DFT results

## YAuSn in P63mc, (10-12) surface, ending in half a plane of Au over Sn
r2SCAN results
work function: 3.60 eV

## SrRh2 in Fd-3m, (110) surface, ending in Rh over SrRh
r2SCAN results
work function: 3.68 eV